Computed values

We ran r2SCAN meta-GGA on the (301) surface of CaPd9Hg2 in Fmmm and found that its surface energy is 1.14 J/m2.
We ran r2SCAN meta-GGA on Ni3HgIn2 in P6/mmm, No. 191 and found that its shear modulus is 48 GPa and its Young's modulus is 127 GPa.
When ZnBeTe2 in I-42d, No. 122 is calculated with HSE06 hybrid DFT, the computed band gap is 2.77 eV.
When the (311) surface plane of Cr7C5 in C2/m, No. 12 (slab: large) is calculated with RPBE, the adsorption energy of N by RPBE is -0.99 eV, the adsorption energy of O by RPBE is -0.31 eV and the adsorption energy of N less that of O by RPBE is -0.68 eV.
When ThMgAsN in P4/nmm, No. 129 is calculated with r2SCAN meta-GGA, the volume is 20.2 Å³/atom.
When GaCrO4 in C2/m is calculated with HSE06 hybrid DFT, the computed band gap is 3.08 eV.
We ran r2SCAN+rVV10 on antifluorite Li2S and found that its density is 1.67 g/cm³, its energy above competing phases is -793 meV/atom and its cohesive energy is 3.62 eV/atom. Experiment gives it a density of 1.66 g/cm³ (given as specific gravity) and a cohesive energy of 250.8 kcal/mol, or 3.625 eV per atom (antifluorite).
When the (010) surface plane of TlIn3O3(OH)5F in Pmn2_1, No. 31 is calculated with DD-RSH-CAM, as a correction to r2SCAN+rVV10, the ionisation energy by DD-RSH-CAM is 10.28 eV and the electron affinity by DD-RSH-CAM is 6.33 eV.
We ran r2SCAN meta-GGA on Cs3Ge13Si4 in Fd-3m, No. 227 and found that its density is 4.92 g/cm³, its energy above competing phases is 83 meV/atom, its cohesive energy is 3.58 eV/atom and its states at Fermi level is 0.39 per eV per atom.
We ran r2SCAN meta-GGA on the (111) surface plane of RbScO2 in I-42d, No. 122 and found that its surface energy is 1.02 J/m2.
We ran r2SCAN meta-GGA on NiSbAs in P2_13, No. 198 and found that its volume is 18.1 Å³/atom.
We ran r2SCAN+rVV10 on TiVO4 in P2_1/m, No. 11 (remark: the magnetic order is undecided) and found that its largest atomic moment is 0.77 μB, its magnetisation is 0.18 T and its lead of parallel spins over the best other order is 0.0 meV per magnetic atom.